DFT results

Crystal; Symmetry; System; Functional; Remark; Highest Γ-point phonon frequency [cm^-1]
SrAl2S4; I422; -; r²SCAN+D3(BJ)-ATM; without LO-TO splitting; 522
cubic PbNi2O4; Fd-3m; -; SevenNet-0 (machine-learned potential); without LO-TO splitting; 512
orthorhombic InCuAuPd; Pmmm; -; PET-OMat-S (machine-learned potential); without LO-TO splitting; 178
tetragonal CaGeTe2; P4/mmm; -; PET-MAD-S 1.6 (machine-learned potential); without LO-TO splitting; 197
tetragonal Mg2AgCa3; P4/mmm; -; HSE06; without LO-TO splitting; 202
tetragonal Zn4BeSe5; I-4; -; MACE-MPA-0 (machine-learned potential); without LO-TO splitting; 450
wurtzite magnesium telluride; -; +1.5% biaxial strain in the (0001) plane, other dimensions held; PET-OMAD-S+D3(BJ) (machine-learned potential); without LO-TO splitting; 260
Sc3VO4Br4; Fmm2; -; CHGNet 0.3.0+D3(BJ) (machine-learned potential); without LO-TO splitting; 529
PdCd2; P-3m1; -; LDA; without LO-TO splitting; 186
KRhSe2; P-3m1; -; HSE06; without LO-TO splitting; 249
trigonal InBaO6I; P312; -; PBEsol; without LO-TO splitting; 672
tetragonal VPb2O4; I4/mmm; on the lattice of Ba2VO4; PET-OMat-S (machine-learned potential); without LO-TO splitting; 541